monoclinic O3 Ti1 Y1 (Cc); r2SCAN+U and HSE06 (remark: signs depend on the cell's orientation); piezoelectric strain coefficient (d11) -6.8 pC/N; piezoelectric strain coefficient (d12) 1.4 pC/N; piezoelectric strain coefficient (d13) 2.6 pC/N; piezoelectric strain coefficient (d15) -4.0 pC/N; piezoelectric strain coefficient (d24) 6.7 pC/N; piezoelectric strain coefficient (d26) -7.2 pC/N
hexagonal Se1 Te2 (P6₃mc); r2SCAN+rVV10 and r2SCAN (remark: signs depend on the cell's orientation); piezoelectric strain coefficient (d15) -148 pC/N; piezoelectric strain coefficient (d31) -1.5 pC/N; piezoelectric strain coefficient (d33) 16.6 pC/N
AuAl5Te8 (P-42m); r2SCAN+rVV10 and r2SCAN (remark: signs depend on the cell's orientation); piezoelectric strain coefficient (d14) -3.3 pC/N; piezoelectric strain coefficient (d36) -4.3 pC/N
cubic K₂Sn₂O₃; r²SCAN (remark: signs depend on the cell's orientation); piezoelectric strain coefficient (d14) -2.0 pC/N
monoclinic O17 P6 Sr2 (P2₁); r²SCAN (remark: signs depend on the cell's orientation); piezoelectric strain coefficient (d34) 0.7 pC/N; piezoelectric strain coefficient (d36) -2.9 pC/N
Nd4FeOS6 (P63mc); r2SCAN and HSE06 (remark: signs depend on the cell's orientation); piezoelectric strain coefficient (d15) -21.8 pC/N; piezoelectric strain coefficient (d31) 0.1 pC/N; piezoelectric strain coefficient (d33) -3.1 pC/N
monoclinic As1 B3 O6 (C2); r²SCAN (remark: signs depend on the cell's orientation); piezoelectric strain coefficient (d14) 14.6 pC/N; piezoelectric strain coefficient (d16) -6.5 pC/N; piezoelectric strain coefficient (d21) 2.2 pC/N; piezoelectric strain coefficient (d22) -10.3 pC/N; piezoelectric strain coefficient (d23) -1.0 pC/N; piezoelectric strain coefficient (d25) 3.8 pC/N
triclinic Co1 Ni1 O12 V4 (P1); r2SCAN+U and HSE06 (remark: signs depend on the cell's orientation); piezoelectric strain coefficient (d31) 0.1 pC/N; piezoelectric strain coefficient (d32) 0.0 pC/N; piezoelectric strain coefficient (d33) -0.1 pC/N; piezoelectric strain coefficient (d34) -0.1 pC/N; piezoelectric strain coefficient (d35) 0.4 pC/N; piezoelectric strain coefficient (d36) 0.0 pC/N
orthorhombic Cu2 Rb1 S4 V1 (Ama2); r²SCAN (remark: signs depend on the cell's orientation); piezoelectric strain coefficient (d15) 17.9 pC/N; piezoelectric strain coefficient (d24) 1.9 pC/N; piezoelectric strain coefficient (d31) 1.6 pC/N; piezoelectric strain coefficient (d32) -1.0 pC/N; piezoelectric strain coefficient (d33) 1.0 pC/N
monoclinic Al4 O15 Sc2 Sr6 (C2); r²SCAN (remark: signs depend on the cell's orientation); piezoelectric strain coefficient (d14) -0.6 pC/N; piezoelectric strain coefficient (d16) 5.7 pC/N; piezoelectric strain coefficient (d21) 1.9 pC/N; piezoelectric strain coefficient (d22) 1.8 pC/N; piezoelectric strain coefficient (d23) -1.0 pC/N; piezoelectric strain coefficient (d25) -1.3 pC/N
tetragonal Ag1 B2 O4 (I4̄2d); r2SCAN and HSE06 (remark: signs depend on the cell's orientation); piezoelectric strain coefficient (d14) 1.5 pC/N; piezoelectric strain coefficient (d36) 2.3 pC/N
monoclinic Mg1 Te3 Zn2 (Cc); r2SCAN+rVV10 and r2SCAN (remark: signs depend on the cell's orientation); piezoelectric strain coefficient (d31) 0.2 pC/N; piezoelectric strain coefficient (d32) 0.3 pC/N; piezoelectric strain coefficient (d33) -0.6 pC/N; piezoelectric strain coefficient (d35) -0.1 pC/N
monoclinic Ge1 K1 S4 Y1 (P2₁); r2SCAN+rVV10 and r2SCAN (remark: signs depend on the cell's orientation); piezoelectric strain coefficient (d14) -1.3 pC/N; piezoelectric strain coefficient (d16) -3.7 pC/N; piezoelectric strain coefficient (d21) 1.6 pC/N; piezoelectric strain coefficient (d22) 3.8 pC/N; piezoelectric strain coefficient (d23) -4.3 pC/N; piezoelectric strain coefficient (d25) 1.0 pC/N
rhombohedral Al3 O7 P1 (R3m); r²SCAN (remark: signs depend on the cell's orientation); piezoelectric strain coefficient (d15) 5.0 pC/N; piezoelectric strain coefficient (d22) 2.6 pC/N; piezoelectric strain coefficient (d31) 0.8 pC/N; piezoelectric strain coefficient (d33) 0.5 pC/N
triclinic Ba1 Mg1 Nb1 O6 Y1 (P1); r²SCAN (remark: signs depend on the cell's orientation); piezoelectric strain coefficient (d11) -0.5 pC/N; piezoelectric strain coefficient (d12) -0.1 pC/N; piezoelectric strain coefficient (d13) -0.2 pC/N; piezoelectric strain coefficient (d14) 0.8 pC/N; piezoelectric strain coefficient (d15) 0.7 pC/N; piezoelectric strain coefficient (d16) -1.3 pC/N
Sr2BiVO6 (Cmc21); r²SCAN (remark: signs depend on the cell's orientation); piezoelectric strain coefficient (d15) -1.9 pC/N; piezoelectric strain coefficient (d24) -6.1 pC/N; piezoelectric strain coefficient (d31) 0.1 pC/N; piezoelectric strain coefficient (d32) 4.5 pC/N; piezoelectric strain coefficient (d33) 0.1 pC/N
monoclinic I1 O7 V1 Zn2 (Pc); r²SCAN (remark: signs depend on the cell's orientation); piezoelectric strain coefficient (d31) 2.9 pC/N; piezoelectric strain coefficient (d32) -7.3 pC/N; piezoelectric strain coefficient (d33) -5.7 pC/N; piezoelectric strain coefficient (d35) -2.4 pC/N
tetragonal Hf3 Pd4 Sb4 (I4̄2m); r²SCAN (remark: signs depend on the cell's orientation); piezoelectric strain coefficient (d14) 2.5 pC/N; piezoelectric strain coefficient (d36) 2.5 pC/N
cubic Al1 Co4 Cu1 Se8 (F4̄3m); r²SCAN (remark: signs depend on the cell's orientation); piezoelectric strain coefficient (d14) 1.4 pC/N
wurtzite BeO; r²SCAN (remark: signs depend on the cell's orientation); piezoelectric strain coefficient (d15) -0.3 pC/N; piezoelectric strain coefficient (d31) -0.4 pC/N; piezoelectric strain coefficient (d33) 0.6 pC/N [experimental value: piezoelectric coefficient d31 = -0.12 pC/N (hexagonal 6mm, single crystal), piezoelectric coefficient d33 = 0.24 pC/N (hexagonal, single crystal, 298 K)]
monoclinic Ag1 Ga1 S1 Se1 (Cc); r²SCAN (remark: signs depend on the cell's orientation); piezoelectric strain coefficient (d11) -1.9 pC/N; piezoelectric strain coefficient (d12) 1.1 pC/N; piezoelectric strain coefficient (d13) -0.2 pC/N; piezoelectric strain coefficient (d15) -11.9 pC/N; piezoelectric strain coefficient (d24) 14.9 pC/N; piezoelectric strain coefficient (d26) 7.7 pC/N
monoclinic Cu1 Ge2 P3 (Cc); r²SCAN (remark: signs depend on the cell's orientation); piezoelectric strain coefficient (d31) 0.5 pC/N; piezoelectric strain coefficient (d32) 0.8 pC/N; piezoelectric strain coefficient (d33) -2.0 pC/N; piezoelectric strain coefficient (d35) 0.8 pC/N
HfNiGe (F-43m); r²SCAN (remark: signs depend on the cell's orientation); piezoelectric strain coefficient (d14) 5.5 pC/N
SrFeRuO6 (P312); r2SCAN+U and HSE06 (remark: signs depend on the cell's orientation); piezoelectric strain coefficient (d14) -2.6 pC/N; piezoelectric strain coefficient (d22) 0.5 pC/N